DFT results

r²SCAN predicts that Y5Co2Au [I4/mcm] has a shear modulus of 11 GPa and a Young's modulus of 31 GPa.
r2SCAN+rVV10 predicts that Mg3TeSe2 [Cmc21] has a shear modulus of 15 GPa and a Young's modulus of 41 GPa.